First-principles data

formula; symmetry; case; functional; remark; result
a-InGaZnO4 at a low density of 5.53 g/cm³; -; Zn atom (bonded to 5 O at 1.92 to 2.41 Å), pristine structure from quench run 2; r2SCAN with semicore states; "such values missed their lab check; a learned potential made the glass"; quadrupole coupling C_Q of ⁶⁷Zn -18.5 MHz
the reaction Zn(C2H5)* + H* → Zn* + C2H6* on Cu(111); -; -; rev-vdW-DF2; -; "Zn-C distance in the transition state (breaking bond) 2.16 Å; C-H distance in the transition state (forming bond) 1.73 Å; magnitude of the transition state's imaginary frequency (rigid slab) 1045 cm-1; net Bader charge on the adsorbate in the transition state 0.21 e; zero-point correction to the forward barrier -0.08 eV"
gaseous RhMe(CO)4; -; name: tetracarbonyl(methyl)rhodium; binary-encounter-Bethe (BEB) theory on Hartree-Fock orbitals with an ωB97M-V threshold; "not checked against measurements; Hartree-Fock's electronic state may differ from DFT's"; "electron-impact ionization rate coefficient (Maxwellian electrons, kT = 2 eV) 4.8e-16 m³/s; electron-impact ionization rate coefficient (Maxwellian electrons, kT = 3 eV) 3.3e-15 m³/s; electron-impact ionization rate coefficient (Maxwellian electrons, kT = 5 eV) 2e-14 m³/s; electron-impact ionization rate coefficient (Maxwellian electrons, kT = 10 eV) 1.1e-13 m³/s"
the gas-phase dissociation Fe(CO)4(CNMe)⁻ (in loosely held pieces) → Fe(CO)4 + CNMe⁻ (as loosely held pieces); -; CNMe: methyl isocyanide; ωB97M-V//ωB97X-D3(BJ); "not checked against measurements; far from the other functionals; the double hybrid and the other functionals disagree; a ground state's spin is unsure"; dissociation energy at 0 K 2.58 eV
Si substituting for Al at the Σ11 (113)[1-10] symmetric tilt grain boundary in L12 Al3Sc; -; 1.81 solute atoms per nm²; PBEsol + Landauer transport; "the same calculation in r2SCAN missed its lab check on pure metals' clean boundaries; may not be converged"; "specific resistance added to the clean boundary's -0.010 fΩ m²; specific resistance 1.71 fΩ m²; mean electron reflection probability 49.5 %; Landauer conductance per area 0.2903 ×10¹⁵ S/m²"
the Σ13 (431)[-111] symmetric tilt grain boundary in CsCl-type RuAl; -; -; DFT-r2SCAN; not checked against measurements; "grain boundary energy 1.595 J/m²; excess volume per area 0.31 Å"
gas-phase dissociation SeMeBr → SeMe + Br; -; -; ωB97M-V//ωB97X-D3(BJ); not checked against measurements; bond dissociation energy at 0 K 2.08 eV
a free-standing (011) film of 8 cation layers cut from monoclinic (P21/c) ZrO2; -; at +1.5% biaxial strain, bare; r2SCAN+rVV10; not checked against measurements; "mean bond length in cation layer 1 (counted from the surface, mean of both faces) 2.076 Å; mean bond length in cation layer 2 (counted from the surface, mean of both faces) 2.140 Å; mean bond length in cation layer 3 (counted from the surface, mean of both faces) 2.144 Å; mean bond length in cation layer 4 (counted from the surface, mean of both faces) 2.150 Å"
bare TiN(100); -; "reaction Mo(PhEt)2 → C16H19Mo* + H* (by C-H scission, on the surface's metal atoms; Mo(PhEt)2 = bis(ethylbenzene)molybdenum) at a full inhibitor layer of butylphosphonic acid (bound by BuPO3H2 → PC4H10O3* + ½ H2; 5.6 per nm²), 1.78 nm² cell"; r2SCAN+rVV10; "not checked against measurements; a surface atom is drawn up, over an unknown barrier; from a constrained structure, not a true saddle; its electronic state is in doubt"; "transition-state energy (relative to the separated reactants) 8.10 eV; activation barrier (from the adsorbed state) 8.61 eV; shift of the transition-state energy by the inhibitor (inhibited less uninhibited surface, each at its best site) 8.16 eV"
gas-phase pre-insertion complex of Al(CH3)2Cl and SiH2 leading to Al(SiH2Cl)(CH3)2; -; spin singlet; r2SCAN-D4//ωB97X-D3(BJ); not checked against measurements; enthalpy at 298 K relative to the separated reactants -146.6 kJ/mol
gaseous Ir(C2H4)2; -; name: bis(ethylene)iridium; ωB97X-D3(BJ); -; "Hirshfeld charge on the Ir atom 0.08 e; Hirshfeld charge on each ethylene ligand -0.04 e; Hirshfeld spin population on the Ir atom 1.01; Hirshfeld spin population on each ethylene ligand -0.01"
gas-phase reaction Al2Cl6 → 2 AlCl3; -; -; a collision-limit estimate on r2SCAN-D4//PBE0-D3(BJ); not checked against measurements; "log10 of an upper bound on the high-pressure rate constant in s⁻¹ (200 °C) 4.1; log10 of an upper bound on the high-pressure rate constant in s⁻¹ (300 °C) 6.6; log10 of an upper bound on the high-pressure rate constant in s⁻¹ (400 °C) 8.4"
reaction Ti(Cp)* + H* → Ti* + CpH* on Si-terminated C49-TiSi2(021) (axes a < c < b); -; -; rev-vdW-DF2; "this method missed its lab check; only an estimate, as no saddle converged"; activation barrier from the separately adsorbed reactants 2.74 eV
the gas-phase dissociative ionization e⁻ + TiCl2(OMe)2 → TiCl(OMe)2 + Cl⁺ + 2 e⁻; -; -; r2SCAN-D4//ωB97X-D3(BJ); not checked against measurements; thermochemical threshold energy at 0 K 17.45 eV
dried a-SiO2 with strained, exposed Si atoms and 1.4 free OH groups per nm²; -; Hf atom (bonded to O and 11 C, and to O of the surface) of intact adsorbed Hf(MeCp)2Me(OMe), surface concentration Γ = 0.69 nm⁻²; HSE06 ΔSCF on r2SCAN+rVV10 geometries; "its lab check passed, but had no case like this; one small patch, and a learned potential made the glass; the surface is metastable, as it has a lower form; its calibration, in a metal, may not carry over; less sure for a transition metal in a compound"; core-level Hf 4f7/2 binding energy (from the vacuum level of the adsorbate-free surface, calibrated to one measured line) 21.19 eV
the gas-phase reaction TiCp(NMe2)3 + HF → TiCpF(NMe2)2 + HNMe2; -; -; transition-state theory on ωB97M-V//PBE0-D3(BJ); "not checked against measurements; the reactants first form a complex; the barrier from the reactants' complex may be much higher"; "log10 of the rate per molecule in s⁻¹ under 100 Pa of the co-reactant (200 °C) 4.9; log10 of the rate per molecule in s⁻¹ under 100 Pa of the co-reactant (300 °C) 4.3; log10 of the rate per molecule in s⁻¹ under 100 Pa of the co-reactant (400 °C) 3.9"
gaseous WF; -; name: tungsten monofluoride; ωB97M-V//ωB97X-D3(BJ); -; electronic energy of the quartet relative to the sextet 0.24 eV
a free-standing (101) film of 4 cation layers cut from rutile (P42/mnm) SnO2; -; bare; r2SCAN+rVV10; not checked against measurements; "mean bond length in cation layer 1 (counted from the surface, mean of both faces) 2.041 Å; mean bond length in cation layer 2 (counted from the surface, mean of both faces) 2.063 Å"
the intermediate in the aqueous cleavage of the Nb-N bond of NbO(OH)2-NHNbO(OH)2 (a cluster model of the oxidised surface of a nitride of Nb) by HF with H3O⁺; -; "3 further explicit waters, etchant at 1 mol/L, its parts already together, a path on which the metal first binds the new group; at this point: with the bond whole and a new group other than water on the metal"; B3LYP-D4/C-PCM; -; "Nb-N distance (bond to the leaving group) 2.202 Å; Nb-F distance (new bond) 1.935 Å; angle between the new bond and the bond to the leaving group 150 degrees"
the gas-phase reaction F2 → 2 F; -; -; r2SCAN+rVV10//PBE0-D3(BJ); not checked against measurements; reaction enthalpy at 298 K 159.9 kJ/mol
orthorhombic MgNi2P; Pnma, #62; DFT structure at the r2SCAN level, a axis longest and c shortest; r2SCAN + Boltzmann transport with a constant relaxation time; "this method missed its lab check on Hall coefficients for a constant mean free path; a component's sign depends on the scattering that is assumed; so anisotropic that a polycrystal's value can lie far from the mean"; "ordinary weak-field Hall coefficient at 295 K (negative if electron-like) (field along a) -2.51 ×10⁻¹⁰ m³/C; ordinary weak-field Hall coefficient at 295 K (negative if electron-like) (field along b) -1.51 ×10⁻¹⁰ m³/C; ordinary weak-field Hall coefficient at 295 K (negative if electron-like) (field along c) -4.10 ×10⁻¹⁰ m³/C; ordinary weak-field Hall coefficient at 295 K (negative if electron-like) (averaged over directions) -2.71 ×10⁻¹⁰ m³/C"
otherwise H-saturated 4H-SiC(0001); -; "reaction SiH3* → SiH2* + H* (decomposition of an adsorbed fragment; the group's H moves to a surface Si atom that is two bonds from its site) at two neighbouring top atoms (Si-SiH3 and bare Si), surface supercell of 0.98 nm²"; r2SCAN+rVV10; -; length of the new H-Si bond in the product 1.49 Å
MoF2* dissociation to MoF* + F* on C/Mo(110) with 10.7 C atoms/nm²; -; A = 1.12 nm²; harmonic transition-state theory on rev-vdW-DF2; "this method missed its lab check on clean surfaces' barriers; the surface itself rearranges; the layer rearranges into a lower form than its reference; the layer has a lower arrangement that the search missed; the layer rearranges into a higher form than its reference, and a lower one may exist; may include a further rebuilding of the surface; the saddle is mainly another motion than the bond's breaking"; log10 of the backward rate constant in s⁻¹ (300 °C, per site at unit coverages) 11.3
aluminum (111) surface, bare before adsorption, with 29.0 × 10¹⁴ F atoms/cm² adsorbed; -; removal of one surface atom as AlF3(g), cell area 0.83 nm²; rev-vdW-DF2//r2SCAN+rVV10; "not checked against measurements; a rebuilt layer, which a real surface needn't reach; an upper bound"; removal energy (at the easiest site found, with any ligands taken from the surface) 4.97 eV
Cl at the fcc Ir Σ5 (210)[001] symmetric tilt GB; -; most compressed Ir substitutional site, solute coverage 1/0.83 nm⁻²; DFT-r2SCAN; this method missed its lab check; segregation energy from a substitutional site in bulk Ir (negative if bound) -0.35 eV
a-Al2O3 (7.2 OH/nm²); -; full inhibitor layer of butylsilane (bound by SiH3(nBu) + H* → SiC4H11* + H2), 2.7 molecules per nm² in a 1.11 nm² surface cell; r2SCAN+rVV10; "one patch of a glass that a learned potential made; sensitive to the site; the slab has a lower form"; "mean length of the Si-O bonds to the surface 1.62 Å; mean Bader charge of a molecule's largest adsorbed fragment 0.83 e; change in the cell's dipole moment from the uninhibited surface (positive if its positive end points outward) -0.11 e Å"
Al(CH3CH(CH2)CH3)2I* decomposition to Al(CH3CH(CH2)CH3)2* + I* on the Al termination of Al3Ti(110); -; -; r2SCAN+rVV10//rev-vdW-DF2; this method puts whole depositions too far uphill; reaction energy (each species adsorbed separately) -0.11 eV
decomposition of surface-bound CH3C(CH2)CH3 to surface-bound CH3C(CH2)CH2 and hydrogen adatom on W(110); -; -; RPBE//rev-vdW-DF2; not checked against measurements; reaction energy (each species adsorbed separately) -0.79 eV
wurtzite ZnO; -; vanadium substituting for Zn, defect charge +3, conc. 1E20 cm-3, w/o free-carrier scattering, directional avg.; HSE06 (partly with r2SCAN force constants) + T-matrix and Boltzmann transport; "the same calculation in r2SCAN missed its lab check on dopants that give free carriers; the defect's scattering is probably a little low"; "lattice thermal conductivity at 300 K (free paths limited by boundaries to 20 nm) 7.30 W/(m K); lattice thermal conductivity at 300 K (free paths limited by boundaries to 100 nm) 11.8 W/(m K); lattice thermal conductivity at 300 K (free paths limited by boundaries to 1000 nm) 18.6 W/(m K)"
pair of bare Ru(0001) and, as its reference, amorphous SiO2 with 4.1 OH/nm²; -; "initial uptake of RuO4 after the inhibitor 1,2,4-triazole (100 Pa; a full layer wherever it stays), precursor pressure of 10 Pa"; transition-state theory on r2SCAN+rVV10 (no better than guessing on published processes); "this method missed its lab check on sticking probabilities; first steps on ideal surfaces, not a film's selectivity; one patch of a glass that a learned potential made; the limits are for a further step that takes 1 s or no time; the slab has a lower form; this approach missed its lab check on selectivity; uptake on Ru(0001) may be too high"; "lower limit of log10 of the uptake rate on Ru(0001) over that on SiO2 (150 °C) 11.3; lower limit of log10 of the uptake rate on Ru(0001) over that on SiO2 (250 °C) 10.0; lower limit of log10 of the uptake rate on Ru(0001) over that on SiO2 (350 °C) 9.1; upper limit of log10 of the uptake rate on Ru(0001) over that on SiO2 (150 °C) 23.4; upper limit of log10 of the uptake rate on Ru(0001) over that on SiO2 (250 °C) 22.0; upper limit of log10 of the uptake rate on Ru(0001) over that on SiO2 (350 °C) 21.1"
H-covered Si(100)-(2×1) at 1 ML (one H per dimer atom); -; reaction Si-H* + Mo(NtBu)2(NMe2)2 → Si-Mo(NtBu)2(NMe2)* + HNMe2 (ligand exchange on a hydrogen-ended surface), surface supercell of 1.18 nm²; ωB97M-V//r2SCAN+rVV10; not checked against measurements; "adsorption energy before reaction (negative if bound) -0.90 eV; reaction energy (from the separated reactants to the separated products) -0.68 eV"
an intermediate of the gas-phase ligand exchange TiI4 + AlCl3 → TiClI3 + AlCl2I; -; singlet, with both the old and the new bonds; ωB97M-V//ωB97X-D3(BJ); not checked against measurements; enthalpy at 298 K relative to the separated reactants -47.1 kJ/mol